r2SCAN+rVV10 on rev-vdW-DF2 geometries predicts that an ordered monolayer of the carboxylic acid C7H6O2 (R-COOH → RCOO* + ½ H2, R = phenyl) on adsorbate-free β-phase Mo₂N(001) (3.69 molecules/nm², 2 per cell) (remark: not checked against measurements; r2SCAN+rVV10's magnetism here may be an artefact) has a work function of the uncoated surface of 3.80 eV.
HSE06 ΔSCF predicts that a Zr atom (bonded to 1 H at 1.97 Å and 6 O at 2.04 to 2.25 Å; bonded to the added H; 2.9 Å into the amorphous ZrO2 from the interface) at interstitial H (charge -1; 2.0 Å into the amorphous ZrO2 from the interface) in a stack of amorphous ZrO₂/amorphous Al₂O₃ heterostructure (remark: atoms' shifts narrowly missed their lab check; one small model of the interface) has a core-level Zr 3d binding-energy shift (relative to the same atom without the defect) of -0.29 eV.
r2SCAN on HSE06 geometries gives the Mn–vacancy complex (MnGa–VGa) in alpha-GaN (charge 0, spin 5/2, about Cs symmetry, nucleus: Ga with 4 N at 1.93 to 1.95 Å, 3.16 Å from the atom with the most spin, mean of 2 alike) (remark: may be spin-contaminated) a quadrupole coupling eQVzz/h of ⁶⁹Ga of 13.5 MHz and a net spin on the atom (in its Voronoi cell) of 0.017 electrons.
DFT-HSE06 predicts that the Al–Ti complex (AlHf–TiHf) in monoclinic HfO₂ (space group P2₁/c, #14) (charge 0, spin 1/2, about C1 symmetry, nucleus: O with 1 Ti at 1.89 Å and 2 Hf at 2.12 to 2.21 Å, 2.65 Å from the atom with the most spin) (remark: a lower, rearranged state exists) has a principal ¹⁷O hyperfine value (smallest in size) of -2.04 MHz, a principal ¹⁷O hyperfine value (middle in size) of -2.46 MHz, a principal ¹⁷O hyperfine value (largest in size) of -24.6 MHz and a core-polarization part of the isotropic ¹⁷O hyperfine coupling of 6.26 MHz.
DFT-r2SCAN predicts that an In atom (bonded to 5 O; 3.49 Å from the defect) at interstitial H (charge -1; as H on metal; nearest metals Ga at 1.5 Å, Ga at 3.0 Å, Ga at 3.0 Å, Ga at 3.2 Å and Ga at 3.3 Å) in amorphous In-Ga oxide (In:Ga = 1:5) (remark: such values missed their lab check, which had only other elements; a learned potential made the glass; usually not the lowest form at this charge; the sign means little, as η is near 1) has a quadrupole coupling C_Q of ¹¹⁵In of 216 MHz and a field-gradient asymmetry η of 0.94.
harmonic transition-state theory on optB88-vdW//rev-vdW-DF2 gives the reaction Mo(C6H6)2* → Mo(cyclo[CCHCHCHCHCH])(C6H6)* + H* on Mo(110) (remark: the same calculation in rev-vdW-DF2 missed its lab check on barriers; an adsorbate's ring lies on the surface, and has nearly left its metal) a log10 of the backward rate constant in s⁻¹ (300 °C, per site at unit coverages) of -22.5.
r2SCAN on r2SCAN+rVV10 geometries gives a Mo atom (bonded to O and 4 Cl, and to 2 O of the surface) of intact adsorbed MoOCl4 on OH-terminated m-ZrO₂(-111) (4.5 bridging OH nm⁻²) (0.75 nm⁻² coverage) (remark: a bond of the surface opens) a Bader charge of Mo (ground state) of 2.49 e.
LAK on r2SCAN geometries predicts that a Ga atom (bonded to 4 O; 3.90 Å from the defect) at an O vacancy (charge +2; the missing O was bonded to 3 In and 1 Ga; nearest metals In at 2.0 Å, In at 2.1 Å, Ga at 2.3 Å, In at 2.5 Å and Ga at 3.3 Å) in amorphous In-Ga-O with In:Ga = 1:1 (remark: such values missed their lab check; a learned potential made the glass) has a quadrupole coupling C_Q of ⁷¹Ga of 23.0 MHz.
DFT-r2SCAN predicts that TaN (space group P-62m) (ε-phase structure, in tension along [0001], other stresses relaxed) has a strain energy (at 1% tensile strain) of 2.1 meV/atom, a strain energy (at 2.5% tensile strain) of 13.0 meV/atom, a strain energy (at 5% tensile strain) of 49.5 meV/atom, a strain energy (at 7.5% tensile strain) of 104.8 meV/atom, a strain energy (at 10% tensile strain) of 175.3 meV/atom and a strain energy (at 12.5% tensile strain) of 257.7 meV/atom.
DFT-r2SCAN predicts that a Ga atom (neighbours O at 1.82, 1.86 and 1.93 Å; nearest metal Zn at 2.57 Å; 1.89 Å from the defect) with the most spin in its sphere at an O vacancy holding one H (charge 0; as H on metal; the missing O was bonded to 1 Ga and 2 Zn; nearest metals Zn at 1.6 Å, Ga at 1.9 Å, Zn at 1.9 Å, Zn at 3.1 Å and Zn at 3.5 Å) in amorphous Ga-Zn-O with Ga:Zn = 1:5 (remark: a learned potential made the glass; it may ionize in a larger cell; this form is never the stable one in HSE06) has a net s spin on the atom (in its PAW sphere) of 0.106 electrons, a net p spin on the atom (in its PAW sphere) of 0.114 electrons and a net d spin on the atom (in its PAW sphere) of 0.013 electrons.
r2SCAN+rVV10 gives the reaction O-H* + B(NMe2)3 → O-B(NMe2)2* + HNMe2 (first ligand exchange) on SiO₂(101) (α-cristobalite, 4.9 single silanols/nm²) (lateral cell size 1.63 nm²) a highest occupied level of the slab (after the step, with any gaseous product gone, relative to vacuum) of -4.99 eV, a lowest unoccupied level of the slab (after the step, with any gaseous product gone, relative to vacuum) of -1.23 eV and a change in the cell's outward dipole (after the step, with any gaseous product gone, from the surface before the step) of 0.34 e Å.
optB88-vdW//rev-vdW-DF2 gives SiH₂OH* dissociation to SiHOH* + H* at the (10-11) surface of ruthenium (remark: the same calculation in rev-vdW-DF2 missed its lab check) an activation barrier from the adsorbed reactant of 0.01 eV.
DFT-HSE06 gives interstitial O in a non-crystalline In-Ga-Zn mixed oxide (In:Ga:Zn = 2:1:1 by moles of metal) (at a site where it rests at charge 0 as a peroxide ion, with O bonded to In at 2.18 Å, Ga at 2.19 Å, In at 2.24 Å, and O bonded to In at 2.11 Å) (remark: a learned potential made the glass; not checked against measurements, and a related check on crystals missed; a single hole may be bound too weakly; one site in one model; a lower form of another sort isn't counted) a transition level below conduction band (0/-1) of 0.09 eV, a transition level below conduction band (-1/-2) of 1.48 eV, a transition level above valence band (0/-1) of 2.21 eV and a transition level above valence band (-1/-2) of 0.82 eV.
HSE06 on r2SCAN geometries gives an O atom (neighbours Ga at 1.91 Å (which has 5 O), In at 2.19 Å (6 O), In at 2.20 Å (5 O), In at 2.23 Å (5 O); 2.5 Å from the defect) at interstitial H (charge -1; as H on metal; nearest metals In at 1.8 Å, In at 2.2 Å, Zn at 2.8 Å, In at 3.2 Å and Ga at 3.4 Å) in amorphous phase of In-Ga-Zn-O with 3:2:1 cation stoichiometry (remark: such values missed their lab check; a learned potential made the glass; usually not the lowest form at this charge) a quadrupole coupling C_Q of ¹⁷O of -1.63 MHz and a field-gradient asymmetry η of 0.46.
PBEsol ΔSCF on HSE06 geometries gives a Si atom (bonded to 2 O at 1.65 to 1.66 Å and 2 N at 1.70 to 1.71 Å; 1.6 Å from the defect's centre; 1.3 Å into the amorphous Si3N4 from the interface) at an O vacancy (charge +2; 0.2 Å into the amorphous SiO2 from the interface) in a stack of SiO₂ over Si₃N₄ (remark: atoms' shifts narrowly missed their lab check; one small model of the interface; the defect has rebonded away from its first site; the frozen core made Si's shifts 12% too large in test molecules; not converged with the cell's size) a core-level Si 2p binding-energy shift (relative to the same atom without the defect) of 1.67 eV and an initial-state part of the Si 2p shift (relative to the same atom without the defect) of 1.77 eV.
HSE06 + one-dimensional multiphonon theory gives a Cd dopant on a Ge site (CdGe) in tetragonal GeO₂ (overall spin moment 1 μB when the defect charge is -1, 0 μB when it is -2) (remark: other routes probably dominate; such values missed their lab check badly, and real capture can be far faster) a direct multiphonon capture cross-section at 300 K (hole capture at charge -2) of 3.5e-21 cm², a direct multiphonon capture cross-section at 150 K (hole capture at charge -2) of 5.5e-21 cm², a direct multiphonon capture cross-section at 450 K (hole capture at charge -2) of 3.4e-21 cm², a direct multiphonon capture coefficient at 300 K (hole capture at charge -2) of 3.6e-14 cm³/s and an activation energy of the capture cross-section near 300 K (hole capture at charge -2) of -0.01 eV.
DFT-r2SCAN predicts that a Ga atom (bonded to 4 O; to 5 O without the defect; 2.44 Å from the defect) at an O vacancy with one H 4.3 Å away (charge +1; as H on metal; the missing O was bonded to 3 Ga and 1 Zn; the metals nearest to the vacant site are Ga at 2.1 Å, Zn at 2.2 Å, Ga at 2.4 Å, Ga at 2.5 Å and Ga at 3.1 Å) in amorphous InGaZnO4 of low density (5.53 g/cm³) (remark: not checked against measurements; a learned potential made the glass; the structure isn't a minimum in HSE06; without the cell's charged background, about 0.2 eV higher per unit of positive charge; with the core hole its sign may differ) has an initial-state Ga 1s binding-energy shift (relative to its element's mean in the defect-free film) of 0.00 eV and an initial-state Ga 1s binding-energy shift (relative to the same atom without the defect) of 0.46 eV.
r2SCAN+rVV10//rev-vdW-DF2 predicts that atomic Cl adsorbed on Co/Si-terminated CoSi(100) precovered with 3.2 Me-amd per nm² (1.56 nm² cell, Me-amd: N,N'-dimethylacetamidinate) (remark: the same calculation in rev-vdW-DF2 missed its lab check on clean surfaces; the layer rearranges into a lower form than its reference; the slab's lower magnetic state isn't used) has an adsorption energy (negative if bound) of -3.76 eV.
DFT-r2SCAN gives InSb (F-43m) with Sn on 3.12% of the In sites (4.5×10²⁰ cm⁻³) (periodic array of neutral dopants, at the undoped r2SCAN+rVV10 lattice) (remark: not checked against measurements) a change from spin-orbit coupling in the Fermi level's depth in the band (undoped host with as many electrons in rigid bands) of -0.122 eV.
r2SCAN+rVV10//rev-vdW-DF2 predicts that SiN(CH3)2 adsorbed on Co/Si-terminated CoSi2(110) (remark: the same calculation in rev-vdW-DF2 missed its lab check) has a formation energy (against CH4(g), NH3(g), SiH4(g) and H2(g)) of 0.39 eV.
optB88-vdW//rev-vdW-DF2 predicts that NbCl₅* → NbCl₄* + Cl* on Si-terminated NbSi₂(10-12) with 13.7 Si/nm² preadsorbed (lateral cell area: 1.53 nm²) (remark: the same calculation in rev-vdW-DF2 missed its lab check on clean surfaces' barriers; a ligand has nearly left the adsorbed molecule; the layer has a lower arrangement that the search missed; the surface itself rearranges) has an activation barrier from the adsorbed reactant of 0.06 eV.
HSE06 on r2SCAN geometries gives an O atom (bonded to 1 In and 3 Zn at 1.92 to 2.12 Å) in amorphous phase of In-Ga-Zn-O with 4:1:1 cation stoichiometry (pristine, quenched model 7) (remark: such values missed their lab check; a learned potential made the glass) a quadrupole coupling C_Q of ¹⁷O of 3.60 MHz.
r2SCAN+rVV10//rev-vdW-DF2 predicts that the elementary step SiH₃CH₃* → SiH₂CH₃* + H* on RuSi(110) (CsCl structure, Ru/Si termination) precovered with 7.2 Cl nm⁻² (lateral cell area: 0.97 nm²) (remark: the same calculation in rev-vdW-DF2 missed its lab check on clean surfaces' barriers; the surface itself rearranges; the layer rearranges into a higher form than its reference, and a lower one may exist) has a reverse activation barrier from the separately adsorbed products of 0.68 eV, an energy of the transition state relative to the gas-phase reactant of -0.41 eV and an energy of the transition state less that on the clean surface, both relative to the gas of 1.00 eV.
r2SCAN+rVV10 gives an MFM capacitor at 0 V (ferroelectric: tetragonal P4mm PbZr₀.₅Ti₀.₅O₃ (001), both electrodes: V (001)) (17 cation planes thick, ending in PbO, ordered alloy, bcc V strained to fit the film, single domain, planes counted from the interface that the polarization points away from) (remark: not checked against measurements; the electrode is strained by up to 5.3%; an interface reacted) a mean cation Bader charge in cation plane 1 of 0.43 e, a mean cation Bader charge in cation plane 2 of 2.39 e, a mean cation Bader charge in cation plane 3 of 1.40 e, a mean cation Bader charge in cation plane 4 of 2.46 e, a mean cation Bader charge in cation plane 5 of 1.40 e and a mean cation Bader charge in cation plane 6 of 2.46 e.